DFT results

[r2SCAN+rVV10 with HSE06 band edges] rock-salt strontium telluride [Fm3̄m, no. 225], sodium dopant on a strontium site (remark: further charges may be stable): (-1/0) acceptor level above the valence band = 0.22 eV, (-1/0) acceptor level below the conduction band = 2.23 eV
[DFT (r2SCAN)] tetragonal bilayer strontium ruthenate [I4/mmm, no. 139], (103) surface plane, top layer O, then Sr and RuO and, on the other side, top layer O, then RuO: averaged surface energy E_surf = 1.43 J m-2, half the trace of the mean surface stress tensor (tensile positive) = 0.1 N/m
[r2SCAN with HSE06 band edges] orthorhombic lithium hexafluoroaluminate [Pna2₁, no. 33], beryllium dopant on an aluminum site, in the growth limit that most favours this defect (remark: further charges may be stable): energy of formation for net charge 0 with the electron chemical potential at the VBM = 0.81 eV, energy of formation for net charge -1 with the electron chemical potential at the VBM = 4.79 eV
[DFT (r2SCAN)] monoclinic silica [Cc, no. 9], (110) surface plane, top layer O, then SiO, from the bulk band edges: ionization potential = 9.92 eV; vs observed: SiO2 (amorphous): ionisation energy 9.4 eV